Simulation summary

Q: What does r²SCAN shifted to the HSE06 gap give for SnMgAg2S4 (space group P-42m)?
A: The calculated onset above band gap is 0.03 eV, the onset of direct absorption at 10 per μm is 2.71 eV, the direct absorption at 589 nm is 3.7 per μm and the efficiency of an ideal solar cell 0.5 μm thick by direct absorption is 28.6 %.

Task: estimate the r²SCAN shifted to the HSE06 gap result for MnPaSeS2 (space group P21/m).
Answer: calculated onset above band gap 0.10 eV, onset of direct absorption at 10 per μm 1.24 eV, direct absorption at 589 nm 9.4 per μm and efficiency of an ideal solar cell 0.5 μm thick by direct absorption 29.7 %